Computed values

GaO (gallium monoxide) (space group P4₁2₁2), (001)-oriented surface, terminated by Ga over O | r2SCAN | calculated gap at face: 2.79 eV
BaZnGeSe₄(100) slab (space group Ama2), terminated by a half layer of Ba over Se | r2SCAN+rVV10 | calculated gap at face: 1.82 eV
sulfoapatite Ba₁₀(PO₄)₆S(011̄2) slab, terminated by BaO (out of Ba₃O) over O, O (out of PO₃), a half layer of Ba, PO₂ (out of PO₃), 2 Ba (out of Ba₃O) and Ba | r2SCAN | calculated gap at face: 2.95 eV
NbS₄(010) slab (space group C2/c), terminated by S over 2 S | r2SCAN+rVV10 | calculated gap at face: 1.09 eV
SrCuTeF (space group P4/nmm), (100) surface, ending in SrCuTeF over SrCuTeF | r2SCAN | calculated gap at face: 1.46 eV
Y2MoO6 (space group C2/c), (100) surface, ending in O over O and Y | r2SCAN | calculated gap at face: 2.39 eV
tetragonal yttrium oxyfluoride(100) slab (space group P4/nmm), terminated by YOF over YOF | r2SCAN | calculated gap at face: 4.35 eV
ZnSeO₃ (zinc selenite) (space group Pbca), (010)-oriented surface, terminated by O over ZnO | r2SCAN | calculated gap at face: 4.18 eV
hexagonal lanthanum hydroxide(101̄1) slab, terminated by a half layer of H over O, a half layer of H and O | r2SCAN | calculated gap at face: 4.28 eV
Zn2MnTe3 (space group Cc), (010) surface, ending in ZnMnTe2 over Zn2Te2 | r2SCAN+rVV10 | calculated gap at face: 1.93 eV
LaGaOS2 (space group Pbcm), (010) surface, ending in S over La | r2SCAN | calculated gap at face: 2.33 eV
HfTi3O8 (space group P-1), (01-1) surface, ending in TiO over half a plane of O and 2 O | r2SCAN | calculated gap at face: 2.87 eV
RbCuO₂(110) slab (space group Cmcm), terminated by Rb over 2 O | r2SCAN | calculated gap at face: 1.20 eV
Rb₂LiVCl₆(311̄) slab (space group C2/m), terminated by 2 Cl over Rb₂LiVCl₂ | r2SCAN+U | calculated gap at face: 1.23 eV
NiC₆N₂H₄Br₂(100) slab (space group Pmc2₁), terminated by a half layer of Br over NiC₆N₂H₄ | r2SCAN+rVV10 | calculated gap at face: 1.47 eV
SrV₂O₆ (strontium metavanadate) (space group C2/c), (100)-oriented surface, terminated by a half layer of O over O, V, a half layer of O and Sr | r2SCAN | calculated gap at face: 3.10 eV
Rb₂PdH₄(201) slab (space group P4₂/mnm), terminated by H over a half layer of Rb, H and Pd | r2SCAN | calculated gap at face: 2.91 eV
GeAsTe₃(101̄2) slab (space group P3̄1m), terminated by Te over Te, GeAs, Te and Te | r2SCAN+rVV10 | calculated gap at face: 0.42 eV
GdMoO₄Cl(001) slab (space group C2/m), terminated by Cl over Gd, 2 O, O and Mo | r2SCAN | calculated gap at face: 2.55 eV
ordered Mg₀.₂₅Hg₀.₇₅Se(100) slab (space group P4̄3m), terminated by a half layer of Hg over 2 Se | r2SCAN+rVV10 | calculated gap at face: 0.29 eV
CuMnCrO₄(011) slab (space group Imma), terminated by a half layer of Mn over Cu | r2SCAN | calculated gap at face: 0.00 eV
LaAgO2 (space group P63/mmc), (10-10) surface, ending in AgO2 over 2 La | r2SCAN | calculated gap at face: 2.91 eV